scandium bismuth iron oxide ScBi2FeO6 in R3 / PBEsol+U (remark: not the ground state; doubtful) / mean electron mass 3.33 electron masses
ordered Hf0.5Zr0.5O2 in Pc, uniaxial strain ∥ [001]: +1%, transverse dimensions constant / PBE (remark: doubtful: differences from other cells or methods may come from unequal k-meshes, smearings or other settings) / mean electron mass 1.82 electron masses
AsTaF8 in Cmmm, under an applied pressure of 0.5 GPa / PBE+D3(BJ) (remark: doubtful: the result may have an error that comes from the set-up or the analysis) / mean electron mass 1.78 electron masses
ordered HfGe0.5Si0.5O4 in I-4m2 / PBEsol / mean electron mass 0.55 electron masses
cubic perovskite CaHfO3 in Pm-3m, at 3 GPa / LDA / mean electron mass 0.46 electron masses
cesium tin cadmium iodide Cs2SnCdI6 in P4/m / PBE / mean electron mass 0.36 electron masses
w-BN, (11-20) biaxial strain, ε = +1.6% / GFN1-xTB (tight binding) / mean electron mass 1.27 electron masses
thallium bismuth chloride Tl3BiCl6 in Fm-3m / rSCAN / mean electron mass 0.69 electron masses
HfSiO4 in P2, uniaxial strain ∥ [010]: -2.25%, transverse dimensions constant / PBEsol / mean electron mass 0.61 electron masses
Ge3SiO8 in C2, +2% biaxial strain in the (001) plane, other dimensions held / r2SCAN / mean electron mass 0.50 electron masses
potassium lanthanum zirconium oxide KLaZr2O6 in I-42m / PBE / mean electron mass 2.03 electron masses
yttrium indium oxide YInO3 in R3c / LDA / mean electron mass 0.38 electron masses
ordered Cd0.5Zn0.5Te in P3m1 / r2SCAN / mean electron mass 0.12 electron masses
barium hafnium titanium oxide Ba3HfTi2O9 in P4/mmm, under an applied pressure of 9 GPa / PBEsol / mean electron mass 0.59 electron masses
tungsten selenide WSe3 in P2_1/c / PBEsol (remark: doubtful: the gap is so narrow that the bands may be inverted) / mean electron mass 0.32 electron masses
Fe2Ga3Al3 in P2/m, +0.5% biaxial strain in the (001) plane / PBE (remark: doubtful: the k-points may have missed a band edge, or a crossing of bands) / mean electron mass 1.06 electron masses